First-principles data

r2SCAN run on La₃ONSe₂ (space group C2/m) finished: abs(C_Q) for N = 0.639 MHz, position of the highest-frequency peak in the nitrogen NQR spectrum = 0.499 MHz
r2SCAN run on CsKSnO₃ (space group Cmcm) finished: abs(C_Q) for K = 2.80 MHz, position of the highest-frequency peak in the potassium NQR spectrum = 1.60 MHz, EFG tensor eigenvalue V_zz for Sn = 6.62 ×10²¹ V/m², Sn-site field-gradient asymmetry parameter = 0.76